Computed values

Within r2SCAN+rVV10 with HSE06 band edges, Y₂O₃(110) (Ia3̄) on InAs(110) (F4̄3m) is found to have a valence offset (film less substrate) of -2.27 eV and a conduction offset (film less substrate) of 3.12 eV.
Within r2SCAN+rVV10 with dielectric-dependent hybrid r2SCAN band edges, CdS(110) (F4̄3m) on InAs(110) (F4̄3m) is found to have a valence offset (film less substrate) of -1.58 eV.